## Mg2Zn5STe6 (R3m), neutral Te vacancy (site 2 of 6), 42-atom cell, from the pure elements
r²SCAN+rVV10 results
remark: doubtful: it includes the strain energy of another functional's geometry
formation energy: 3.14 eV

## Ti2PtNiAl2 (P-6m2)
EAM (force field) results
elastic stiffness c44: 10.97 GPa
Poisson's ratio νH in the Hill approximation: 0.401
longitudinal sound velocity vl (polycrystalline): 4.276 km/s
S-wave velocity of the polycrystalline material: 1.739 km/s
θD from the mean sound velocity: 233.4 K

## hP12-B2W (P6_3/mmc), gold substituting for tungsten (Au_W), 1/16 substitution
PBEsol results
density of states N(E) averaged over approximately EF ± 0.4 eV: 0.269 states/eV per atom

## BaSrCaPbSe4 (P2/m)
PBEsol+D3(BJ) results
remark: doubtful: it includes the strain energy of another functional's geometry
formation energy: -1.64 eV/atom

## Ba3CaSn4Zn4 (C2/m)
PET-OMat-S (machine-learned potential) results
remark: doubtful: the cell and its end members may not have kept one structure
energy of mixing ΔE_mix (reference states: BaZnSn and CaZnSn, both in space group P63/mmc): 15.93 meV per atom

## As2La4SeSi (P2/m)
HSE06 results
bulk elastic modulus: 66 GPa

## MgZn6S7 (R3m), neutral Zn vacancy (site 4 of 6), 42-atom cell, from the pure elements
r²SCAN+rVV10 results
remark: doubtful: it includes the strain energy of another functional's geometry
formation energy: 4.72 eV

## Fe3Mn5Nb8 (Pm-3m)
HISS results
calculated band gap: 0.00 eV

## Cu3Si2 (R-3m), (10-11) face, thickness t = 6.9 Å
PBEsol results
work function φ: 4.54 eV

## full-Heusler NiRh2Sn, (110) face, thickness t = 6.5 Å
HSE12 results
calculated band gap: 0.00 eV

## Ti3Nb2Ru5 (P4/mmm), (110) surface, 8.7 Å film
HSE06 results
calculated band gap: 0.00 eV

## Sc3ZnN2 (P63/mmc), Co substituting for Zn, 1 in 8
HISS results
remark: doubtful
net spin magnetic moment per cell: 0.055 μB

## SSe2Te3Zn6 (Pm), neutral zinc-site vacancy (V_Zn) (site 3 of 6), relative to the pure elements, supercell of 24 atoms
r2SCAN results
remark: doubtful: it includes the strain energy of another functional's geometry
formation energy: 2.55 eV

## InTe-II, silver substituting for indium (Ag_In), 1/16 substitution
HSE06 results
density of states N(E) averaged over approximately EF ± 0.4 eV: 0.351 states/eV per atom

## CoPt8 (I4/mmm)
PBEsol+SOC results
density of states N(E) averaged over approximately EF ± 0.2 eV: 1.386 states/eV per atom
largest atomic spin magnetic moment: 2.004 μB
highest atom-resolved orbital moment mL in absolute value: 0.045 μB

## NbPd2 (I4/mmm), (110) face, thickness t = 11.8 Å
HSEsol results
calculated band gap: 0.00 eV

## Ca2Hf3O8 (C2/m), (100) surface, 15.7 Å film
r²SCAN+rVV10 results
ionisation energy: 4.41 eV

## IrV3 (Fm-3m), (110) face, thickness t = 10.5 Å
optB88-vdW results
remark: doubtful: it includes the strain energy of another functional's geometry
surface energy γ: 3.05 J m-2

## As4Te3 (C2/m), neutral arsenic-site vacancy (V_As) (site 3 of 4), 42 atoms per supercell
r²SCAN+D3(BJ) results
density of states N(E) averaged over approximately EF ± 0.4 eV: 0.266 states/eV per atom

## Ge4Sc3 (Cmcm), neutral germanium-site vacancy (V_Ge) (next to 3 Ge and 6 Sc), 42 atoms per supercell
LDA results
density of states N(E) averaged over approximately EF ± 0.4 eV: 0.457 states/eV per atom

## HgSnTe4Tl2 (I-42m), (100) face, thickness t = 16.8 Å
r2SCAN results
surface energy γ: 0.17 J m-2

## Pd3Pt2NiGe3 (Pm), Ir substituting for Pt (4-fold site), 1 in 8
PBEsol results
density of states N(E) averaged over approximately EF ± 0.4 eV: 0.304 states/eV per atom

## LuS3Sc (Pnma)
PET-OMAD-S (machine-learned potential) results
polycrystalline shear modulus in the Voigt-Reuss-Hill approximation: 32.26 GPa
Young's modulus E in the Hill approximation: 83.77 GPa
maximum zone-centre vibrational frequency of the computational cell: 343.7 1/cm
Poisson's ratio νH in the Hill approximation: 0.298
longitudinal sound velocity vl (polycrystalline): 4.690 km/s
S-wave velocity of the polycrystalline material: 2.514 km/s

## AlLuPt (Pnma), (100) face, thickness t = 10.0 Å
rMS-RPBEl results
remark: doubtful: it includes the strain energy of another functional's geometry
surface energy γ: 1.51 J m-2

## AgBr6Cs2Cu (I4/mmm), barium substituting for cesium (Ba_Cs), 25% Ba substitution
PBEsol results
remark: doubtful: the moment doesn't fit the electron count, so bands are partly filled on this k-mesh
calculated largest Eg near the Fermi energy: 0.911 eV
calculated HOMO-LUMO energy gap ΔEHL: 0.000 eV

## TiNbVIr, (110) film, about 13 Å thick
HSE06 results
work function φ: 4.49 eV

## Nb2Ru6TaTi3 (P-3m1)
r2SCAN results
a-axis lattice constant: 4.402 Å
cell parameter along the c axis: 10.80 Å

## Ti4N (Pm-3m), F substituting for N, 25% F
optPBE-vdW results
density of states N(E) averaged over approximately EF ± 0.4 eV: 0.979 states/eV per atom

## Pd8Ga2Ge (Immm), neutral Ga-on-Pd antisite (next to 2 Ga, 2 Ge and 8 Pd), 33-atom cell
r2SCAN results
mean radial shift ⟨Δr⟩ of the defect's first neighbours (negative if inward): -0.001 Å
maximum host-atom displacement: 0.446 Å

## L12 Au3Cu, lutetium substituting for gold (Lu_Au), 1/24 substitution
LDA (VWN) results
density of states N(E) averaged over approximately EF ± 0.4 eV: 0.324 states/eV per atom

## N8Sc3Ti5 (R-3m), neutral nitrogen-site vacancy (V_N) (next to 3 Sc and 3 Ti), 32 atoms per supercell
PBEsol results
density of states N(E) averaged over approximately EF ± 0.4 eV: 0.355 states/eV per atom

## stannite-type CdCu2GeTe4, palladium substituting for copper (Pd_Cu), 1/8 substitution
PBEsol results
calculated HOMO-LUMO energy gap ΔEHL: 0.000 eV